First-principles data

r2SCAN run on V₃Mo₂Ru [#123], (101) face, 11.4 Å thin film finished: surface energy = 3.19 J/m2
PET-OMat-S (machine-learned potential) run on Co2Cu2Al [I4/mmm], (001) surface, 14.2 Å film finished: surface energy = 1.61 J/m2
PET-MAD-S 1.6 (machine-learned potential) run on Cs₂KIrH₆ [#225], (110) face, 12.4 Å thin film finished: surface energy = 0.34 J/m2
r2SCAN run on Co4Ni [Immm], (001) surface, 12.2 Å film (remark: doubtful: it includes the strain energy of another functional's geometry) finished: surface energy = 2.70 J/m2
HSE06 run on Hf₂Mo₂C₃ [#12], (110) face, 9.0 Å thin film (remark: doubtful: it includes the strain energy of another functional's geometry) finished: surface energy = 2.96 J/m2
PBEsol run on CoCu₂ [#10], (110) face, 8.5 Å thin film finished: surface energy = 2.28 J/m2
HSE06 run on RhPt₄Al₅ [#83], (110) face, 19.1 Å thin film (remark: doubtful: it includes the strain energy of another functional's geometry) finished: surface energy = 1.74 J/m2
BEEF-vdW run on Rb₂NiAs₂ [#63], (100) face, 10.2 Å thin film (remark: doubtful: it includes the strain energy of another functional's geometry) finished: surface energy = 0.34 J/m2
HSE06 run on copper aluminum diselenide (CuAlSe₂) [#160], (112̄0) face, 9.9 Å thin film (remark: doubtful: it includes the strain energy of another functional's geometry) finished: surface energy = 0.24 J/m2
PBEsol run on Ni₂AgCuIn₈ [#89], (110) face, 4.6 Å thin film finished: surface energy = 0.79 J/m2
HSE06 run on Ag₂Sn₃Se₈ [#12], (110) face, 13.0 Å thin film (remark: doubtful: it includes the strain energy of another functional's geometry) finished: surface energy = -0.19 J/m2
N12 run on SrZrSe3 [Pnma], (010) surface, 3.9 Å film (remark: doubtful: it includes the strain energy of another functional's geometry) finished: surface energy = 0.25 J/m2
SG4 run on CaMgCu [P4/nmm], (100) surface, 16.9 Å film (remark: doubtful: it includes the strain energy of another functional's geometry) finished: surface energy = 0.86 J/m2
PET-OMat-S (machine-learned potential) run on BaNiAuP [P4/nmm], (100) surface, 5.8 Å film finished: surface energy = 0.66 J/m2
TM run on CrPd₂Au₆ [#12], (001) face, 6.1 Å thin film (remark: not the ground state; doubtful: it includes the strain energy of another functional's geometry) finished: surface energy = 1.59 J/m2
HSE06 run on hexagonal lanthana [#164], (101̄1) face, 11.8 Å thin film finished: surface energy = 1.19 J/m2
r2SCAN run on YZrPSe [#160], (112̄0) face, 3.8 Å thin film finished: surface energy = 1.22 J/m2
HSE06 run on TaCrAlC [P63mc], (10-10) surface, 12.9 Å film (remark: doubtful: it includes the strain energy of another functional's geometry) finished: surface energy = 1.35 J/m2
PBEsol run on Tb2BiO2 [I4/mmm], (100) surface, 7.7 Å film finished: surface energy = 1.01 J/m2
PBEsol run on Ca₄AuZn [#123], (110) face, 10.3 Å thin film finished: surface energy = 0.64 J/m2
HISS run on Cs₂PaF₇ [#15], (001) face, 3.5 Å thin film (remark: doubtful: it includes the strain energy of another functional's geometry) finished: surface energy = 0.12 J/m2
BLYP run on NiAs-type barium oxide, (101̄0) face, 9.7 Å thin film (remark: doubtful: it includes the strain energy of another functional's geometry) finished: surface energy = 0.67 J/m2
PBEsol run on Co₅Te₆ [#148], (101̄1) face, 10.8 Å thin film finished: surface energy = 0.72 J/m2
PBEsol run on Na2CN2 [C2/m], (010) surface, 19.8 Å film finished: surface energy = 0.31 J/m2